Simulation summary

Formula, Symmetry, System, Method, Remark, Result
Sr2ScNbO6, C2/m, negative charge carriers (e⁻), HSE06 with spin–orbit coupling, -, "max. power factor/τ (Seebeck magnitude ≥ 100 μV/K, T = 300 K) 22 ×10¹⁰ W/(m K² s)"
MgCd2O3, P-3m1, negative charge carriers (e⁻), HSE06 with spin–orbit coupling, -, maximum S²σ/τ at room temperature 1.9 ×10¹⁰ W/(m K² s); maximum S²σ/τ at 600 K 5.4 ×10¹⁰ W/(m K² s); maximum S²σ/τ at 900 K 9.8 ×10¹⁰ W/(m K² s)
CsMnO4, Pnma, electrons, HSE06 with spin–orbit coupling, "The electrons are so heavy that they may hop rather than move in bands, which the calculation assumes", maximum S²σ/τ at room temperature 9.7 ×10¹⁰ W/(m K² s); maximum S²σ/τ at 600 K 10 ×10¹⁰ W/(m K² s); maximum S²σ/τ at 900 K 9.1 ×10¹⁰ W/(m K² s)
ZnGeAsP, I212121, negative charge carriers (e⁻), r2SCAN with spin–orbit coupling, -, "max. power factor/τ (Seebeck magnitude ≥ 100 μV/K, T = 300 K) 19 ×10¹⁰ W/(m K² s)"